{"compound": "ordered Sn0.5Ge0.5(100) slab", "space_group": "#12", "system": "5.4 Å film", "method": "PBEsol", "work function [eV]": 4.2}
{"compound": "GeN4Si2", "space_group": "#6", "system": "In atom occupying a Ge lattice site (In_Ge) (site 1 of 2), 1 in 4", "method": "PBE", "remark": "doubtful", "substitution energy [eV]": 3.3}
{"compound": "Mg2N4SiSn", "space_group": "#82", "method": "PBEsol", "elastic constant C13 [GPa]": 130.1, "elastic constant C33 [GPa]": 184.7, "elastic constant C44 [GPa]": 123.2}
{"compound": "ordered Ga0.5Al0.5P", "space_group": "#31", "method": "SCAN", "remark": "doubtful: it includes the strain energy of another functional's geometry", "formation energy [eV/atom]": -0.6}
{"compound": "ordered AlAs0.5Sb0.5", "space_group": "#8", "method": "SevenNet-l3i5 (machine-learned potential)", "elastic constant C44 [GPa]": 20.91}
{"compound": "vaesite (NiS2)", "system": "Se atom occupying a S lattice site (Se_S), 6.25% Se", "method": "PBEsol", "lattice constant a [Å]": 5.542, "mean distance from the doped site to its 4 nearest neighbours [Å]": 2.351, "change in volume per atom [%]": 1.170}
{"compound": "C6Si5Sn", "space_group": "#156", "system": "N atom occupying a C lattice site (N_C) (site 6 of 6), 16.7% N", "method": "PBE", "lattice constant a [Å]": 3.131, "lattice constant c [Å]": 16.02, "mean distance from the doped site to its 4 nearest neighbours [Å]": 2.080, "change in volume per atom [%]": -0.727}
{"compound": "Al2Ga5InP6Sb2", "space_group": "#6", "method": "MACE-MPA-0+D3(BJ) (machine-learned potential)", "volume [Å³/atom]": 23}
{"compound": "Mo4SeS3Te4", "system": "Ta substituting for Mo (next to 2 S, 1 Se and 3 Te) in a sheet, 1 in 16", "method": "LDA", "remark": "doubtful: it includes the strain energy of another functional's geometry", "substitution energy [eV]": -0.3}
{"compound": "AsGaInN(11-20) slab", "space_group": "#156", "system": "7.5 Å film", "method": "PBE", "ionization potential [eV]": 5.1}
{"compound": "VSe2", "space_group": "P-3m1", "system": "sheet, 2 layers", "method": "PBE+D3(BJ)", "remark": "not the ground state", "density of states within about 0.2 eV of the Fermi level [states/eV per atom]": 0.648, "spin polarisation near the Fermi level [%]": -7.43, "largest spin moment on one atom [μB]": 0.441}
{"compound": "WGe", "space_group": "P213", "system": "P substituting for Ge, 25% P", "method": "r2SCAN", "density of states within about 0.4 eV of the Fermi level [states/eV per atom]": 0.541}